{"compound": "cubic NaCaCdBi", "space_group": "#216", "method": "PET-OMAD-S (machine-learned potential)", "bulk elastic modulus [GPa]": 31}
{"compound": "orthorhombic Cd5S3SeTe", "space_group": "#44", "method": "Stillinger-Weber (force field)", "bulk elastic modulus [GPa]": 55}
{"compound": "tetragonal KLi2BiS4", "space_group": "#121", "method": "hybrid DFT (HSE06)", "bulk elastic modulus [GPa]": 25}
{"compound": "Ni4Mg3In5", "space_group": "P-43m", "method": "DFT (PBEsol)", "bulk elastic modulus [GPa]": 80}
{"compound": "orthorhombic ZrFe3Co2", "space_group": "#44", "method": "DFT (PBEsol)", "bulk elastic modulus [GPa]": 183}
{"compound": "trigonal WTaNb2C2", "space_group": "#156", "method": "PET-OMAD-S (machine-learned potential)", "bulk elastic modulus [GPa]": 226}
{"compound": "Sc3GaO", "space_group": "P63/mmc", "method": "DFT (PBEsol)", "bulk elastic modulus [GPa]": 97}
{"compound": "tetragonal Sr2Pd", "space_group": "#139", "method": "hybrid DFT (HSE06)", "bulk elastic modulus [GPa]": 22}
{"compound": "monoclinic Sc2InYN4", "space_group": "#12", "method": "DFT (PBEsol)", "bulk elastic modulus [GPa]": 190}
{"compound": "Y3Pd2Al", "space_group": "P4/mmm", "method": "DFT (PBEsol)", "bulk elastic modulus [GPa]": 84}
{"compound": "LaYH4", "space_group": "P4/nmm", "system": "2 + 2 superlattice", "method": "DFT (PBEsol)", "bulk elastic modulus [GPa]": 75}
{"compound": "orthorhombic CrNiIrPt", "space_group": "#47", "method": "DFT (PBEsol)", "bulk elastic modulus [GPa]": 272}
{"compound": "rhombohedral YInSTe", "space_group": "#160", "method": "DFT (LDA)", "bulk elastic modulus [GPa]": 40}
{"compound": "ScCu4Ga", "space_group": "F-43m", "method": "hybrid DFT (HSE06)", "bulk elastic modulus [GPa]": 116}
{"compound": "rhombohedral IrAlF6", "space_group": "#148", "method": "hybrid DFT (HSE06)", "bulk elastic modulus [GPa]": 44}
{"compound": "LaIrGe2Sn", "space_group": "I4mm", "method": "rev-vdW-DF2", "bulk elastic modulus [GPa]": 92}